Simulation summary

crystal; symmetry; case; method; typical distance from Si to the nearest Si [Å]; typical distance from Si to the nearest Co [Å]; typical distance from Co to the nearest Co [Å]
Co2Si; Pnma, No. 62; antisite mixing between the sublattices, long-range order parameter S = 0.91 (S = 1 fully ordered, S = 0 fully random), ferromagnetic starting moments; GGA-PBEsol; 2.98; 2.26; 2.44